r2SCAN meta-GGA gives monoclinic ordered Ta0.5Nb0.5S4 [Cc] a net magnetization of 0.00 Bohr magnetons per atom.